DFT results

one Cl atom replacing one O atom in a-InGaZnO4 at a reduced density of 4.75 g/cm³, where the host O had one 2.06 Å bond to Zn and two bonds to In of 2.07 and 2.09 Å by DD-PBE0 (remark: a learned potential made the glass; not checked against measurements; one site in one model; includes a lasting rearrangement of the glass) => Fermi level, counted upwards from the conduction band minimum, at which the ion takes two electrons and parts into a neutral O vacancy and a distant ion (charge +1) -1.26 eV
fluorine incorporated in place of oxygen in an amorphous oxide of In, Ga and Zn in the atomic ratio 2:1:2, O site originally coordinated by Zn (2.01 Å) and three In (2.08, 2.19 and 2.24 Å) by HISS (remark: a learned potential made the glass; not checked against measurements; one site in one model) => Fermi level, counted upwards from the conduction band minimum, at which the ion takes two electrons and parts into a neutral O vacancy and a distant ion (charge +1) 0.28 eV
chlorine substituting for oxygen in amorphous indium zinc oxide with In:Zn = 1:2, averaged over sites by DD-PBE0 (remark: a learned potential made the glass; not checked against measurements; the sites that gave a value needn't be typical; some of the neutral vacancies are shallow in r2SCAN, and may ionise in a larger cell) => Fermi level, counted upwards from the conduction band minimum, at which the ion takes two electrons and parts into a neutral O vacancy and a distant ion (charge +1) 0.24 eV
fluorine substituting for oxygen in amorphous gallium zinc oxide with Ga:Zn = 1:5, averaged over sites by r²SCAN (remark: a learned potential made the glass; not checked against measurements) => Fermi level, counted upwards from the conduction band minimum, at which the ion takes two electrons and parts into a neutral O vacancy and a distant ion (charge +1) 0.47 eV
fluorine incorporated in place of oxygen in an amorphous oxide of In, Ga and Zn in the atomic ratio 4:2:3, where the host O had one 1.85 Å bond to Ga and two bonds to In of 2.09 and 2.14 Å by r²SCAN (remark: a learned potential made the glass; not checked against measurements; one site in one model) => Fermi level, counted upwards from the conduction band minimum, at which the ion takes two electrons and parts into a neutral O vacancy and a distant ion (charge +1) 1.08 eV
fluorine incorporated in place of oxygen in an amorphous oxide of In, Ga and Zn in the atomic ratio 1:3:6, where the host O had one 1.79 Å bond to Ga and two bonds to Zn of 1.90 and 2.00 Å by HSE06 (remark: a learned potential made the glass; not checked against measurements; one site in one model; may include the glass's own relaxation; a lower form of another sort isn't counted) => Fermi level, counted upwards from the conduction band minimum, at which the ion takes two electrons and parts into a neutral O vacancy and a distant ion (charge +1) 0.11 eV
fluorine substituting for oxygen in amorphous indium gallium oxide with In:Ga = 1:2, averaged over sites by HSE06 (remark: a learned potential made the glass; not checked against measurements) => Fermi level, counted upwards from the conduction band minimum, at which the ion takes two electrons and parts into a neutral O vacancy and a distant ion (charge +1) 0.43 eV
F on O's site in amorphous In-Ga-Zn oxide (In:Ga:Zn = 2:1:3), at an O site originally bonded to Zn at 1.98 Å, Zn at 2.08 Å, In at 2.17 Å, In at 2.22 Å by r²SCAN (remark: a learned potential made the glass; not checked against measurements; one site in one model) => Fermi level, counted upwards from the conduction band minimum, at which the ion takes two electrons and parts into a neutral O vacancy and a distant ion (charge +1) 1.22 eV